Q: What does r2SCAN+rVV10 give for C4H17N2O12P3Zn2 (Pc)?
A: The electron occupation of the 2p subshell per carbon atom is 3.0, the mean energy of the filled carbon 2p states measured from the valence band edge is -4.62 eV, the electron occupation of the 3p subshell per phosphorus atom is 1.1, the mean energy of the filled phosphorus 3p states measured from the valence band edge is -5.15 eV, the electron occupation of the 2p subshell per oxygen atom is 5.1 and the mean energy of the filled oxygen 2p states measured from the valence band edge is -2.98 eV.

Task: estimate the r2SCAN+rVV10 result for C34H22F4 (P-1).
Answer: E_f -0.10 eV/atom

Q: What does r²SCAN give for Y3Au2In (P4/mmm) (remark: metallic, and in good metals electrons carry most of the heat)?
A: The bulk modulus divided by modulus of rigidity is 2.41, the speed of longitudinal sound waves is 3.77 km s⁻¹, the transverse elastic wave velocity v_t is 1.95 km s⁻¹, the mean sound velocity v_m is 2.18 km s⁻¹, the T_Debye is 224 K and the lower limit of lattice thermal conductivity is 0.51 W m⁻¹ K⁻¹.

Q: What does r²SCAN give for MgAgAl3 (P-1)?
A: The real part of the dielectric constant at a wavelength of 633 nm is -30 and the imaginary part of the relative permittivity at 633 nm is 29.